r²SCAN run on lithium copper vanadate (Imma), neutral Li-site vacancy (v_Li), Li-rich conditions finished: formation energy before geometry optimization = 4.79 eV
r²SCAN+U run on (100) CoAl4B2O10 surface (P2_1/c), a half layer of Co termination above O, from the bulk band edges finished: electron affinity χ = 2.01 eV
r²SCAN+rVV10 with HSE06 band edges run on ordered GaSb0.25As0.75 (P-43m), Ga-site vacancy (V_Ga) (remark: further charges may be stable) finished: E_ZPL (hole capture, initial charge -2) = 0.45 eV, E_rel (h⁺ capture at q = -2) = 0.11 eV, peak emission energy Eem for hole capture at charge -2 (if radiative) = 0.35 eV, spectral width of the emission at T = 300 K (h⁺ capture, initial q = -2) = 0.17 eV
r²SCAN run on Cr0.25Ti0.75B2 (P6/mmm), random alloy finished: formation enthalpy = -0.90 eV per atom
HSE06 run on CuBSeS (I212121), (110) surface, ending in Se over CuB, from the bulk band edges finished: VBM depth below vacuum = 5.68 eV
r²SCAN+rVV10 run on orthorhombic germanium(IV) sulfide (Fdd2) finished: distance between the nearest germanium and sulfur atoms = 2.22 Å
r²SCAN run on (110) copper(II) metaborate surface (I-42d), O termination above B and, on the other side, O termination above CuBO finished: mean surface excess energy per unit area = 1.25 J/m², ESS − EV (filled surface states) = 0.72 eV, offset of the empty surface band minimum below the bulk CBM = 0.27 eV, average isotropic surface stress (positive = tensile) = 0.7 N/m
HSE06 run on Ba3TaAs3O (Pnma), (001) surface, ending in Ba3As over 2 As, from the bulk band edges finished: electron affinity χ = 1.88 eV